DFT results

hexagonal WC / WC / calculated energy band gap 0.00 eV [lab value: band gap = 0 eV (a metal, no gap)]